| Formula | Symmetry | Method | Result |
|---|---|---|---|
| C$_{18}$H$_{10}$Cl$_{2}$O$_{2}$Se$_{2}$ | P$\bar{1}$, #2 | r²SCAN+D3(BJ) | mass density 2.105 g/cm3; mean NN distance 1.275 angstrom; a-axis lattice constant 3.877 angstrom; unit cell dimension b 8.814 angstrom; c 11.30 angstrom; ⟨d⟩ from the Se site to its 2 NNs 1.893 angstrom |
| Ce$_{2}$ZnNiN | P4/mmm, #123 | PBEsol | single-crystal elastic constant C33 163.9 GPa; single-crystal elastic constant C44 42.72 GPa; Poisson's ratio ν$_{H}$ in the Hill approximation 0.310; polycrystalline longitudinal sound velocity 4.592 km s⁻¹; polycrystalline transverse sound velocity 2.409 km s⁻¹; elastic-constant Debye temperature T$_{D}$ 307.6 K |